First-principles data

r²SCAN predicts that YRh<sub>2</sub>B<sub>2</sub>C (I4/mmm) has a ΔE<sub>f</sub> of -0.67 eV/atom. r²SCAN+rVV10 predicts that Ag<sub>2</sub>HgSiS<sub>4</sub> (I-42m) has a ΔE<sub>f</sub> of -0.40 eV/atom. r²SCAN+U predicts that CaGaTi(PO<sub>4</sub>)<sub>3</sub> (R3c) has a ΔE<sub>f</sub> of -2.80 eV/atom. r²SCAN+rVV10 gives Rh<sub>2</sub>InAs (P2<sub>1</sub>/c) a ΔE<sub>f</sub> of -0.54 eV/atom. r²SCAN gives HfNi<sub>2</sub>B<sub>2</sub> (I4/mmm) a ΔE<sub>f</sub> of -0.68 eV/atom. r²SCAN+rVV10 predicts that Na2Mg5In3 (I4/mmm) has a ΔE<sub>f</sub> of -0.12 eV/atom. HSE06+D3 predicts that In<sub>3</sub>Al<sub>5</sub>O<sub>12</sub> (Ia-3d) has a ΔE<sub>f</sub> of -2.60 eV/atom. r²SCAN predicts that Fe<sub>9</sub>ZnGe<sub>2</sub> (I4/mmm) has a ΔE<sub>f</sub> of -0.01 eV/atom. r²SCAN+U gives Sr<sub>2</sub>GaTaO<sub>6</sub> (I4/m) a ΔE<sub>f</sub> of -3.14 eV/atom. r²SCAN predicts that G-phase Ti<sub>6</sub>Ni<sub>7</sub>Al<sub>16</sub> has a ΔE<sub>f</sub> of -0.60 eV/atom. r²SCAN gives TiCo3Ga2 (P-3m1) a ΔE<sub>f</sub> of -0.39 eV/atom. r²SCAN gives YCo<sub>2</sub>SiC (Cmcm) a ΔE<sub>f</sub> of -0.55 eV/atom. r²SCAN gives Cd<sub>3</sub>BeTe<sub>4</sub> (P-43m) a ΔE<sub>f</sub> of -0.51 eV/atom. r²SCAN+rVV10 gives Y<sub>5</sub>Hg<sub>2</sub>Te<sub>2</sub> (Cmce) a ΔE<sub>f</sub> of -1.02 eV/atom. r²SCAN predicts that Ca<sub>2</sub>GaSi<sub>3</sub> (Imm2) has a ΔE<sub>f</sub> of -0.46 eV/atom. r²SCAN+rVV10 gives Pd<sub>3</sub>Te<sub>8</sub> (R-3) a ΔE<sub>f</sub> of -0.25 eV/atom. rev-vdW-DF2 gives BaAl<sub>2</sub>O(BO<sub>3</sub>)<sub>2</sub> (R32) a ΔE<sub>f</sub> of -2.96 eV/atom. r²SCAN+rVV10 gives Ca<sub>4</sub>S<sub>3</sub> (I-43d) a ΔE<sub>f</sub> of -1.78 eV/atom. r²SCAN gives GdCu2 (Imma) a ΔE<sub>f</sub> of -0.20 eV/atom. HSE06+D3 predicts that GeAs<sub>4</sub>S<sub>7</sub> (P-3m1) has a ΔE<sub>f</sub> of -0.08 eV/atom. r²SCAN+rVV10 predicts that Ga<sub>2</sub>TeSe (P-6m2) has a ΔE<sub>f</sub> of -0.51 eV/atom. r²SCAN predicts that LuAgTe<sub>2</sub> (P3m1) has a ΔE<sub>f</sub> of -0.98 eV/atom. r²SCAN+rVV10 predicts that Mg4TeSe3 (R3m) has a ΔE<sub>f</sub> of -1.32 eV/atom. r²SCAN+rVV10 gives Li<sub>2</sub>Sr<sub>3</sub>Bi<sub>3</sub> (Cmcm) a ΔE<sub>f</sub> of -0.92 eV/atom.